DFT results

crystal	system	theory	minimum bond length from adsorbed-species nitrogen to surface molybdenum [Å]	N–H bond length in the adsorbate [Å]
NH₃ adsorbed on the Mo(110) surface precovered with 2.9 × 10^14 (CH₃)₃CN/cm²	supercell area of 1.75 nm²	rev-vdW-DF2	2.31	1.02